PBEsol ΔSCF on r2SCAN+rVV10 geometries run on F-terminated amorphous Al2O3 (7.2 F nm⁻²), surface Al atom (bonded to 4 O and F; 6.3 Å below the adsorbate-free surface's top heavy atom) beside intact adsorbed MgCp2, at a coverage of 0.90/nm² (remark: its lab check passed, but had no case like this; one small patch, and a learned potential made the glass; the surface is metastable, as it has a lower form; partly dissociated, with a bond stretched by over 18%; a bond of the surface opens) finished: core-level Al 2p3/2 binding-energy shift (relative to the substrate's own line) = -0.46 eV